DFT results

Formula & Space group & Case & Functional & Remark & Energy of formation [eV/atom] & experiment \\
\hline
C$_3$HfMoTa & C2/m, no. 12 & - & DFT (LDA) & doubtful: it includes the strain energy of another functional's geometry & -0.55 & - \\
Cu$_2$MgO$_4$Si & P$\bar{3}$m1, no. 164 & - & SevenNet-l3i5 (machine-learned potential) & - & -1.39 & - \\
MoAg & P4/nmm & - & DFT-PBE & - & 0.42 & - \\
Co$_3$FeMnNi$_3$ & R$\bar{3}$m, no. 166 & - & DFT-PBEsol & - & -0.01 & - \\
GePb$_3$Sn$_3$ & Cm, no. 8 & - & LDA+SOC & doubtful: it includes the strain energy of another functional's geometry & 0.18 & - \\
CN$_2$Nb$_2$Ta & P3m1, no. 156 & - & DFT-PBE & - & -0.95 & - \\
LiCrNbO4 & Imma & - & DFT (LDA) & - & -2.52 & - \\
TaCu & Pm-3m & - & vdW-DF2 & - & 0.19 & - \\
MnTe & Cmcm & - & MS2 & doubtful: it includes the strain energy of another functional's geometry & -0.23 & MnTe (P63/mmc): formation enthalpy = -26.6 kcal/mol (298 K, calorimetry) \\
Li3Au & Fm-3m & - & PET-MAD-S 1.6 (machine-learned potential) & - & -0.39 & - \\
Ga$_3$LaLi & I$\bar{4}$m2, no. 119 & - & PET-MAD-S 1.6 (machine-learned potential) & - & -0.63 & - \\
wurtzite-derived orthorhombic zinc tin nitride & Pna2$_1$, no. 33 & - & SevenNet-l3i5 (machine-learned potential) & - & 0.00 & - \\
C$_2$CuN$_2$Te$_2$ & - & 2D slab & r2SCAN+SOC & doubtful: it includes the strain energy of another functional's geometry & 0.47 & - \\
NiSeO$_3$ (nickel(II) selenite) & Pnma, no. 62 & - & PBE+U & - & -1.27 & NiSeO3 (phase not stated): formation enthalpy = -135.6 kcal/mol, or -1.176 eV/atom (298 K) \\
AlN$_8$ScY$_6$ & C2/m, no. 12 & - & DFT (LDA) & - & -2.02 & - \\
CaPb$_2$Zn$_2$ & P4/nmm, no. 129 & - & DFT-PBE & - & -0.13 & - \\
C$_3$Ge$_5$ & P3m1, no. 156 & - & PET-OMat-S (machine-learned potential) & - & 0.50 & - \\
LiGaSe$_2$ (lithium gallium diselenide) & Pna2$_1$, no. 33 & - & rSCAN & doubtful: it includes the strain energy of another functional's geometry & -1.06 & - \\
Sr2NbSnO6 & P4/m & - & DFT-PBEsol & - & -2.61 & - \\
INaSiSr$_2$ & P4mm, no. 99 & - & DFT-r2SCAN & - & -0.70 & - \\
Ge$_2$SSe & R$\bar{3}$m, no. 166 & - & DFT-PBEsol & - & -0.25 & - \\
NbSiC2 & P3m1 & P3m1 order with 12% unlike pairs & DFT (LDA) & doubtful: it includes the strain energy of another functional's geometry & -0.01 & - \\
CsPbBrCl2 & P4/mmm & - & PET-MAD-S 1.6 (machine-learned potential) & - & -1.72 & - \\
CN$_4$Nb$_3$V$_2$ & Immm, no. 71 & - & DFT-PBEsol & - & -1.05 & - \\